Calculated properties

Formula	Symmetry	System	Functional	Remark	Result
Pd₂Si	P6̄2m	interstitial H (Hᵢ) diffusion, quantum tunneling not included, unspecified crystallographic direction	r2SCAN + harmonic transition-state theory	not checked against measurements	ratio of the diffusion coefficient of deuterium to that of hydrogen at 100 °C 0.51; ratio of the diffusion coefficient of deuterium to that of hydrogen at 400 °C 0.65; ratio of the diffusion coefficient of deuterium to that of hydrogen at 800 °C 0.69
a-InGaZnO₄ at a low density of 5.53 g/cm³	-	O atom (bonded to 1 In, 1 Ga and 1 Zn; to 2 In, 1 Ga and 1 Zn without the defect; 2.95 Å from the defect) at an O vacancy (charge +2; the missing O was bonded to 1 In and 2 Ga; nearest metals In at 2.3 Å, Ga at 2.5 Å, Zn at 2.9 Å, Ga at 3.1 Å and Ga at 3.5 Å)	LAK on r2SCAN geometries	such values missed their lab check; a learned potential made the glass	electric quadrupole coupling constant C_Q of the O-17 nucleus 3.62 MHz
gaseous ZnCl(hfac)	-	name: chloro(hexafluoroacetylacetonato)zinc	binary-encounter-Bethe (BEB) theory on Hartree-Fock orbitals with an ωB97M-V threshold	not checked against measurements	total EI cross section (100 eV) 19.4 Å²; total EI cross section (200 eV) 17.6 Å²; total EI cross section (500 eV) 11.7 Å²; total EI cross section (1000 eV) 7.49 Å²
free pair of neutral zinc and tungsten atoms	-	lowest electronic state found, head-on collision, vs. center-of-mass energy	scalar-relativistic LDA	not checked against measurements; lacks spin-orbit coupling, which matters here	minimum approach distance at an energy of 1 eV 1.986 angstrom; minimum approach distance at an energy of 3 eV 1.851 angstrom; minimum approach distance at an energy of 10 eV 1.614 angstrom; minimum approach distance at an energy of 30 eV 1.364 angstrom; minimum approach distance at an energy of 100 eV 1.097 angstrom
gaseous Mo(CO)5(PF3)	-	-	PBE0-D3(BJ)	-	magnitude of the dipole moment 0.16 D; HOMO energy, E_HOMO -7.32 eV; calculated E_gap (HOMO-LUMO) 5.43 eV; zero-point vibrational energy 137.2 kJ/mol; standard molar entropy at 298 K 563 J/(mol K); strongest IR band position (harmonic) 2094 cm-1
amorphous indium-zinc oxide (5:1 In:Zn)	-	O vacancy (charge +1; the missing O was bonded to 3 In; nearest metals In at 1.9 Å, In at 2.0 Å, In at 2.1 Å, In at 3.5 Å and In at 3.8 Å)	HSE06	not checked against measurements; a learned potential made the glass; it may ionize in a larger cell	relative energy E_rel (zero at the mean of the two neighboring charge states, positive for a never-stable form) 0.60 eV
the gas-phase dissociative electron attachment e⁻ + Ir(MeCp)(chd) → Ir(MeCp)⁻ + chd	-	chd: 1,3-cyclohexadiene	r2SCAN-D4//ωB97X-D3(BJ)	not checked against measurements	minimum energy thermochemically required for the reaction at 0 K 3.67 eV
gas-phase dissociative electron attachment e⁻ + c-C4HF7 → c-C4F7 + H⁻	-	parent molecule: heptafluorocyclobutane	r2SCAN-D4//ωB97X-D3(BJ)	not checked against measurements	minimum energy thermochemically required for the reaction at 0 K 3.27 eV